Au2SbSe (space group Cm) by r²SCAN → CIELAB lightness L* 72, CIE a* -1, CIELAB b* (+ yellow, − blue) -2, C*_ab 2
Mg-Cu-Zn compound Mg2CuZn2 (space group Pmmn, orthorhombic) by r²SCAN → unscreened intraband plasma energy 6.81 eV, minimum Drude plasma frequency over polarization directions 5.94 eV, position of the lowest plasmon resonance 12.12 eV, Q_LSP (−ε′/ε″) at 633 nm 0.59, solar absorptance at zero transmittance 23 %, luminous transmittance of a 10 nm thick film 14 %
Y-Fe-In compound Y4Fe4In (space group C2/m, monoclinic) by r²SCAN → average Bader volume of Y 18.0 Å3, average Bader volume of Fe 23.7 Å3, average Bader volume of In 28.2 Å3
Rb2Zn5Sb4 (space group Cmcm) by r2SCAN+rVV10 → stiffness matrix element C11 86.9 GPa, stiffness matrix element C12 21.2 GPa, stiffness matrix element C13 24.6 GPa, stiffness matrix element C22 69.7 GPa, stiffness matrix element C23 12.2 GPa, stiffness matrix element C33 91.8 GPa
scandium nickel borocarbide (ScNi2B2C) (space group I4/mmm, tetragonal) by r²SCAN → imaginary part of the interband dielectric function at 0.5 eV 16, imaginary part of the interband dielectric function at 0.75 eV 14, imaginary part of the interband dielectric function at 1 eV 19, imaginary part of the interband dielectric function at 1.25 eV 23, imaginary part of the interband dielectric function at 1.5 eV 23, imaginary part of the interband dielectric function at 2 eV 18
rubidium potassium neptunium chloride RbK2NpCl6 (space group P2_1/c, monoclinic) by r2SCAN+U → magnetization 0.14 T
iridium bismuth sulfide Ir3Bi2S2 (space group C2/m, monoclinic) by r²SCAN → plasma frequency 2.63 eV, root-mean-square Fermi velocity 4.21 ×10⁵ m/s, ρλ 32.8 ×10⁻¹⁶ Ω m², ω_p,min 2.35 eV, highest plasma frequency ω_p in any direction 3.05 eV, resistivity × MFP along the best axis 27.8 ×10⁻¹⁶ Ω m²
LaSiBO5 stillwellite (space group P3_1, trigonal) by r²SCAN → boron 2p occupation number per atom 1.0, boron 2p band centre (filled states only, valence band top at zero) -5.98 eV, oxygen 2p occupation number per atom 5.0, oxygen 2p band centre (filled states only, valence band top at zero) -2.88 eV